Calculated properties

## RhIn₃ (P4₂/mnm, tetragonal)
optB88-vdW results
remark: doubtful: it includes the strain energy of another functional's geometry
enthalpy of formation: -0.22 eV/atom